Calculated properties

Crystal  Case  Method  Remark  Result
monoclinic HfO2(-111) hydroxylated to 2.3 bridged and 2.3 terminal OH groups/nm²  surface Hf atom (bonded to 6 O, and to N of the adsorbate; 1.8 Å below the adsorbate-free surface's top heavy atom; one of 2 alike) beside reacted Zr(NMe2)4 (split into C6H18N3Zr (on Hf and O) and C2H7N (with H from the slab, with no bond to the surface)), coverage 0.76 per nm²  PBEsol ΔSCF on r²SCAN+rVV10 geometries  its lab check passed, but had no case like this; other products may be lower; less sure for a transition metal in a compound  binding energy offset of the hafnium 4f7/2 photoemission peak from the substrate's own peak -0.07 eV
amorphous SiO2 surface with OH at an areal density of 4.1 nm⁻²  Hf atom (in HfI2; bonded to 2 I, and to 2 O of the surface) of the adsorbed product of the step O-H* + O-HfI3* → (O)2HfI2* + HI (earlier: HfI4 binds at O-H and loses I as HI), coverage 0.69 per nm²  HSE06 ΔSCF on r²SCAN+rVV10 geometries  not checked against measurements; one small patch, and a learned potential made the glass; the surface is metastable, as it has a lower form; the product may have lower forms; less sure for a transition metal in a compound  ΔEB(Hf 4f7/2) relative to Hf bound to 4 I in HfI4(g) -0.40 eV